Computed values

When HfSn3S8 (space group R-3m) is calculated with DFT-PBE, the harmonic mean of the directional hole effective masses is 1.040 m0.
We ran DFT-PBE on AgAl₅Se₈ (space group F-43m) and found that its harmonic mean of the directional hole effective masses is 0.736 m0.
We ran DFT (LDA) on α-Bi₂SeO₅ (space group Aem2) (biaxially strained by -1.5% in the (100) plane) and found that its harmonic mean of the directional hole effective masses is 1.776 m0.
We ran PBE+D3(BJ) on SbVBr₈ (space group P2) (remark: doubtful: the gap is so narrow that the bands may be inverted) and found that its harmonic mean of the directional hole effective masses is 0.796 m0.
We ran LAK on cubic perovskite CaTiO₃ (remark: doubtful) and found that its harmonic mean of the directional hole effective masses is 1.179 m0.
When HfSiGe₂O₈ (space group P-1) is calculated with DFT-PBE, the harmonic mean of the directional hole effective masses is 1.571 m0.
When Al₃PAs₂ (space group P3m1) (+3% [11-20]/[0001] shear strain) is calculated with DFT-PBE, the harmonic mean of the directional hole effective masses is 0.289 m0, the energy relative to the unstrained structure is 2.365 meV/atom and the shear stress τ is 1.116 GPa.
When SrSc₂B₂O₇ (space group R32) is calculated with r²SCAN+rVV10 (remark: doubtful), the harmonic mean of the directional hole effective masses is 4.845 m0.
We ran PBE+D3(BJ) on 1T-SnSSe (biaxially strained by -0.5% in the (0001) plane) (remark: doubtful) and found that its harmonic mean of the directional hole effective masses is 0.630 m0.
When CsSnI₂Br perovskite (space group P4/mmm) is calculated with SCAN, the harmonic mean of the directional hole effective masses is 0.040 m0.
We ran DFT-r2SCAN on CsAuSe (space group Cmcm) (+2.25% biaxial strain in (001), no Poisson relaxation) and found that its harmonic mean of the directional hole effective masses is 0.890 m0, its energy relative to the unstrained structure is 3.294 meV/atom and its half-trace of the in-plane stress tensor (compression negative) is 0.636 GPa.
We ran revPBE on YScGaN₃ (space group P3m1) (uniaxially strained by +2% along [11-20]) and found that its harmonic mean of the directional hole effective masses is 0.644 m0.
When Sn2OH2 (space group C2/m) (+1.5% biaxial strain in the (010) plane) is calculated with DFT-r2SCAN, the harmonic mean of the directional hole effective masses is 0.311 m0.
We ran DFT-PBEsol on SnSi₅C₆ (space group Cm) (biaxially strained by -1.2% in the (001) plane) and found that its harmonic mean of the directional hole effective masses is 0.519 m0, its energy relative to the unstrained structure is 4.133 meV/atom and its half-trace of the in-plane stress tensor (compression negative) is -5.034 GPa.
We ran DFT-PBE on GaAlN₂ (space group P3m1) (+2% [1-100] uniaxial strain, lateral dimensions fixed) and found that its harmonic mean of the directional hole effective masses is 0.601 m0, its energy relative to the unstrained structure is 4.633 meV/atom and its applied uniaxial stress (σ > 0 for tension) is 6.740 GPa.
When H₂O (space group P4₂nm) (uniaxially strained by +2.4% along [001]) is calculated with r²SCAN+D3(BJ), the harmonic mean of the directional hole effective masses is 2.290 m0, the energy relative to the unstrained structure is 0.149 meV/atom and the applied uniaxial stress (σ > 0 for tension) is 0.553 GPa.
When InNbC₂ (space group P6₃mc) (biaxially strained by +2.4% in the (11-20) plane) is calculated with vdW-DF-C09, the harmonic mean of the directional hole effective masses is 1.635 m0.
We ran DFT (LDA) on Ga₅Al₃S₈ (space group P3m1) (using the Ga₅Al₃Se₈ cell parameters) and found that its harmonic mean of the directional hole effective masses is 0.935 m0.
When Mg2HgS2Se (space group P3m1) is calculated with DFT-PBEsol, the harmonic mean of the directional hole effective masses is 0.245 m0, the GH is 15.83 GPa, the Hill-averaged Young's modulus is 43.28 GPa, the C11 is 81.93 GPa and the C12 is 43.95 GPa.
We ran DFT-PBEsol on CaCdC₂O₆ (space group R-3) (+1.5% biaxial strain in (10-10), no Poisson relaxation) (remark: doubtful) and found that its harmonic mean of the directional hole effective masses is 1.984 m0.
When LaSc₂FeO₆ (space group R32) is calculated with DFT-PBE, the harmonic mean of the directional hole effective masses is 1.256 m0 and the largest on-site spin moment is 3.917 μB.
When GaAl2As3 (space group P3m1) is calculated with DFT (LDA), the harmonic mean of the directional hole effective masses is 0.169 m0.
When Zn₄S₃O (space group Cm) (biaxially strained by -1.2% in the (010) plane) is calculated with DFT-PBEsol, the harmonic mean of the directional hole effective masses is 0.365 m0, the energy relative to the unstrained structure is 2.228 meV/atom and the half-trace of the in-plane stress tensor (compression negative) is -1.668 GPa.
We ran DFT-PBEsol on Li₄Cl₃Br (space group P4/mmm) and found that its harmonic mean of the directional hole effective masses is 0.660 m0.